Within r2SCAN+rVV10, a t-ZrO$_2$ (110) slab in vacuum (P42/nmc, 6 cation layers) (atomic oxygen chemisorbed as peroxide, 1 per side in each 26 Å² surface cell, axes of the 3.6 × 3.6 × 5.2 Å cell) (remark: not checked against measurements; it may have no barrier to the lower form; only metastable) is found to have an interlayer spacing between cation layers 1 and 2 (numbered from the surface, averaged over both faces) of 2.568 angstrom, an interlayer spacing between cation layers 2 and 3 (numbered from the surface, averaged over both faces) of 2.564 angstrom and an interlayer spacing between cation layers 3 and 4 (numbered from the surface, averaged over both faces) of 2.553 angstrom.
a slab model of the monoclinic HfO$_2$ (100) surface (P21/c, free-standing, 6 cation layers) (HCl coverage of 1 per 27 Å² on each side) was studied in r2SCAN+rVV10 (remark: not checked against measurements), where its interlayer spacing between cation layers 1 and 2 (numbered from the surface, averaged over both faces) equals 2.237 angstrom, its interlayer spacing between cation layers 2 and 3 (numbered from the surface, averaged over both faces) equals 2.780 angstrom and its interlayer spacing between cation layers 3 and 4 (numbered from the surface, averaged over both faces) equals 2.231 angstrom.